Compound, Space group, Case, Functional, Remark, Result
zinc-blende GaP, F-43m, "manganese at the gallium position, charge 0, spin 2, about C3v symmetry, nucleus: Ga with 4 P at 2.36 to 2.37 Å, 3.86 Å from the atom with the most spin, mean of 3 alike", PBEsol on HSE06 geometries, -, net spin on the atom (in its Voronoi cell) 0.013 electrons
C-type Y2O3, -, "hafnium at the yttrium position next to zirconium at the yttrium position, charge +1, spin 1/2, on the Y site with 6 O at a mean 2.28 Å and the Y site with 6 O at a mean 2.28 Å, about C1 symmetry, nucleus: Zr with 6 O at 2.11 to 2.26 Å, part of the defect and with the most spin", PBEsol on HSE06 geometries, -, net spin on the atom (in its Voronoi cell) 0.259 electrons
wurtzite AlN, P63mc, "Be on Al's site next to a vacancy of N, charge -1, spin 1/2, about Cs symmetry, nucleus: N with 4 Al at 1.87 to 1.92 Å, 3.66 Å from the atom with the most spin, mean of 2 alike", r2SCAN on HSE06 geometries, -, net spin on the atom (in its Voronoi cell) 0.014 electrons
hexagonal GaN, -, "cobalt at the gallium position, charge +1, spin 5/2, about C3v symmetry, nucleus: Co with 4 N at 1.90 to 1.91 Å, part of the defect and with the most spin", DD-PBE0 on HSE06 geometries, -, net spin on the atom (in its Voronoi cell) 3.101 electrons
tetragonal rutile SnO2, -, "indium at the tin position, charge +1, spin 1, about C2v symmetry, nucleus: Sn with 6 O at 2.00 to 2.17 Å, 2.17 Å from the atom with the most spin, mean of 2 alike", DD-PBE0 on HSE06 geometries, -, net spin on the atom (in its Voronoi cell) -0.006 electrons
ZrHfO4, Pc, "scandium at the hafnium position next to a vacant oxygen site, polar orthorhombic phase, Hf and Zr in alternate (001) planes, charge 0, spin 1/2, on the O site with 2 Hf and 1 Zr at a mean 2.11 Å, about C1 symmetry, nucleus: Hf with 6 O at 2.02 to 2.22 Å, 3.61 Å from the atom with the most spin", HSE06, -, net spin on the atom (in its Voronoi cell) 0.155 electrons; net s spin on the atom (in its PAW sphere) 0.002 electrons; net p spin on the atom (in its PAW sphere) 0.005 electrons; net d spin on the atom (in its PAW sphere) 0.054 electrons
c-Si, -, "substitutional germanium impurity next to a substitutional sulfur impurity, charge +1, spin 1/2, about C3v symmetry, nucleus: Ge with 3 Si at 2.36 Å, part of the defect and with the most spin", HSE06, -, net spin on the atom (in its Voronoi cell) 0.361 electrons; net s spin on the atom (in its PAW sphere) 0.019 electrons; net p spin on the atom (in its PAW sphere) 0.179 electrons; net d spin on the atom (in its PAW sphere) -0.001 electrons
α-Ge, -, "phosphorus-vacancy complex, at the measured lattice, charge 0, spin 1/2, about Cs symmetry, nucleus: Ge with 3 Ge at 2.46 to 2.48 Å, with the most spin", r2SCAN on HSE06 geometries, probably depends on the cell's size; sensitive to the k-mesh, net spin on the atom (in its Voronoi cell) 0.297 electrons